Calculated properties

- HfTiSe3Te (P2_1/m, #11), neutral Cu interstitial, 24 atoms/cell: LDA electronic DOS in a window of about ±0.4 eV centered on the Fermi energy 0.472 states/eV per atom
- Ti3Ag2 (I4/mmm, #139), Pb replacing Ag, 1/18 substitution: r2SCAN+SOC (remark: doubtful: the cells may differ in a second way, such as a distortion that only some of them made, so their differences needn't come from the stated change) electronic DOS in a window of about ±0.4 eV centered on the Fermi energy 1.013 states/eV per atom
- UCr6P4 (P-6m2): rVV10 electronic DOS in a window of about ±0.4 eV centered on the Fermi energy 1.222 states/eV per atom
- Ba4Ga (I4/m, #87): MS-PBEl electronic DOS in a window of about ±0.4 eV centered on the Fermi energy 1.002 states/eV per atom
- AgIn6Au5Sn3 (P1, #1), Ga replacing In (site 1 of 6), 1/12 substitution: LDA electronic DOS in a window of about ±0.4 eV centered on the Fermi energy 0.339 states/eV per atom
- Hf2Ta2WC5 (R-3m), neutral C vacancy (next to 3 Ta and 3 W), 40-atom cell: v2-sregTM electronic DOS in a window of about ±0.4 eV centered on the Fermi energy 0.271 states/eV per atom
- SnSi7C2Ge6 (Imm2, #44), neutral Sn on the Si site (next to 2 C and 2 Ge), 32 atoms/cell: r2SCAN electronic DOS in a window of about ±0.4 eV centered on the Fermi energy 0.176 states/eV per atom
- D019 Fe3Ga, Ag replacing Fe, Ag doping level: 16.7%: rMS-RPBEl electronic DOS in a window of about ±0.4 eV centered on the Fermi energy 0.537 states/eV per atom, spin polarization ratio near the Fermi energy -27.62 %, total spin magnetic moment of the cell 11.93 μ_B, highest spin moment of any atom 2.480 μ_B
- BaLa2Mn2O7 (I4/mmm), neutral Ba-on-La antisite, 24-atom cell: HSE06 electronic DOS in a window of about ±0.4 eV centered on the Fermi energy 0.039 states/eV per atom, spin polarization ratio near the Fermi energy 100 %, total spin magnetic moment of the cell 15 μ_B, highest spin moment of any atom 3.580 μ_B
- HfTa3C4 (Cmmm): optB88-vdW electronic DOS in a window of about ±0.4 eV centered on the Fermi energy 0.296 states/eV per atom
- Ca2MgZnBi4 (I-4m2, #119), neutral O interstitial, 32 atoms/cell: HSE06 electronic DOS in a window of about ±0.4 eV centered on the Fermi energy 0.134 states/eV per atom
- Sr2MgGa3Sn4 (P-4m2, #115), neutral Mg on the Sr site, 30 atoms/cell: r2SCAN electronic DOS in a window of about ±0.4 eV centered on the Fermi energy 0.344 states/eV per atom
- SrMg5In2 (Immm): r2SCAN electronic DOS in a window of about ±0.4 eV centered on the Fermi energy 0.356 states/eV per atom
- Ti3WAl2C2 (P3m1, #156): r2SCAN electronic DOS in a window of about ±0.4 eV centered on the Fermi energy 0.373 states/eV per atom
- Ga7Al7O12F2 (P-1), close pair: HSE06 electronic DOS in a window of about ±0.4 eV centered on the Fermi energy 0.083 states/eV per atom
- MgLa2Ni3Sb4 (P-4m2, #115), neutral interstitial Sb, 30 atoms/cell: PBEsol electronic DOS in a window of about ±0.4 eV centered on the Fermi energy 0.447 states/eV per atom
- Hf3ZrSe4Te4 (P3m1): r2SCAN+D3(BJ) electronic DOS in a window of about ±0.4 eV centered on the Fermi energy 0.192 states/eV per atom
- hexagonal antiperovskite NaBa3N, neutral N vacancy, 30 atoms/cell: PBEsol electronic DOS in a window of about ±0.4 eV centered on the Fermi energy 0.952 states/eV per atom
- Cs2ZnF5 (P4/mmm), neutral F vacancy (5-fold site), 32-atom cell: PBEsol electronic DOS in a window of about ±0.4 eV centered on the Fermi energy 0.536 states/eV per atom
- LaNiO2 (P4/mmm), Ga substituting for Ni, 1 in 8: r2SCAN electronic DOS in a window of about ±0.4 eV centered on the Fermi energy 0.076 states/eV per atom, spin polarization ratio near the Fermi energy -28.68 %, total spin magnetic moment of the cell 1.3 μ_B, highest spin moment of any atom 1.111 μ_B
- Pt2Cu4Al9 (R3, #146), neutral Al vacancy (site 5 of 5), 30 atoms/cell: optB88-vdW electronic DOS in a window of about ±0.4 eV centered on the Fermi energy 0.201 states/eV per atom
- K3WS4 (I-43m, #217), neutral K vacancy, 32 atoms/cell: HSE06 electronic DOS in a window of about ±0.4 eV centered on the Fermi energy 0.472 states/eV per atom
- Au4Cu2LiZn2 (C2/m, #12): vdW-DF3-opt1 electronic DOS in a window of about ±0.4 eV centered on the Fermi energy 0.260 states/eV per atom, excess enthalpy over a mechanical mixture of C2/m Au4Cu2Zn3 and C2/m Au4Cu2Li3 -12.49 meV per atom
- Ag4Al5 (C2/m): r2SCAN electronic DOS in a window of about ±0.4 eV centered on the Fermi energy 0.309 states/eV per atom
- V3Ag2SbS6 (P-62m), neutral V vacancy, 36-atom cell: HSE06 electronic DOS in a window of about ±0.4 eV centered on the Fermi energy 0.371 states/eV per atom
- WZn6 (Fm-3m, #225), neutral W vacancy, 28 atoms/cell: PBEsol electronic DOS in a window of about ±0.4 eV centered on the Fermi energy 0.293 states/eV per atom
- Au6AgIn2Sb (Cm): AM05 electronic DOS in a window of about ±0.4 eV centered on the Fermi energy 0.293 states/eV per atom
- MoPd4 (I4/m, #87), neutral Pd vacancy, 30 atoms/cell: HSE12s electronic DOS in a window of about ±0.4 eV centered on the Fermi energy 0.600 states/eV per atom
- MgFeIr2 (Fm-3m), neutral Fe vacancy, 32-atom cell: r2SCAN+rVV10 electronic DOS in a window of about ±0.4 eV centered on the Fermi energy 0.632 states/eV per atom, spin polarization ratio near the Fermi energy 18.37 %, total spin magnetic moment of the cell 29.77 μ_B, highest spin moment of any atom 3.365 μ_B
- ZrAuZn4 (P6/mmm): BEEF-vdW electronic DOS in a window of about ±0.4 eV centered on the Fermi energy 0.413 states/eV per atom
- Hf2Zr2S7Te (Pm, #6), Ta replacing Zr (next to 4 S and 2 Te), 1/4 substitution: SG4 electronic DOS in a window of about ±0.4 eV centered on the Fermi energy 0.264 states/eV per atom
- MnZnSnSe4 (Imma), Al substituting for Zn, 1 in 4: PBEsol electronic DOS in a window of about ±0.4 eV centered on the Fermi energy 0.407 states/eV per atom, spin polarization ratio near the Fermi energy 25.44 %, total spin magnetic moment of the cell 16.51 μ_B, highest spin moment of any atom 3.902 μ_B